{"formula": "vapor-phase ligand metathesis of TiBr₄ with SiH(CH₃)₃ giving TiHBr₃ and SiBr(CH₃)₃", "xc": "PBE0-D3(BJ)//ωB97X-D3(BJ)", "remark": "not checked against measurements", "enthalpy of reaction at 298 K [kJ/mol]": 65.9}
{"formula": "the transition state of the gas-phase reaction MoOF4 + cyclo[OSiH2OSiH2OSiH2OSiH2] → MoO(OSiH2OSiH2OSiH2OSiH2F)F3", "case": "singlet path; second reactant: a molecular model of a siloxane ring of four Si; surface modeled: silica", "xc": "ωB97X-V", "length of the forming Si–F bond [Å]": 1.79, "Mayer bond order of the forming Si-F bond": 0.64}
{"formula": "Ge-Ge bond cleavage in GeHF₂-GeH₃ (a cluster model of germanium) by HF₂⁻ in aqueous solution", "case": "3 additional explicit H₂O, etchant at 1 mol L⁻¹, associative reaction path", "xc": "LC-ωPBE-D3(BJ)/SMD//B3LYP-D4", "remark": "this method missed its lab check; B3LYP-D4 and ωB97M-V disagree, so the saddle may be misplaced; ωB97M-V's barriers for Ge and SiGe are far above those from measured etch rates", "ΔG‡ at 25 °C (maximum rise in G from the reactants or any prior minimum) [kJ/mol]": 154.2, "log₁₀(k_TST/s⁻¹) per bond (25 °C, [etchant] = 1 M)": -14.2}
{"formula": "amorphous InGaZnO4 of low density (5.53 g/cm³)", "case": "O atom (bonded to 3 Ga at 1.84 to 1.95 Å), defect-free, quenched sample 1", "xc": "LAK on r²SCAN geometries", "remark": "such values missed their lab check; a learned potential made the glass", "C_Q(¹⁷O) [MHz]": 5.67}